DFT results

Ni₄PdPt (F4̄3m), on the lattice of MnPdNi4 by MACE-MPA-0 (machine-learned potential) (remark: without LO-TO splitting) -> top optical phonon 354 cm⁻¹